Simulation summary

[DFT-r2SCAN] orthorhombic Sr6Fe(CN2)2N3 in P21212, No. 18 (remark: without LO-TO splitting): top optical phonon = 2053 cm⁻¹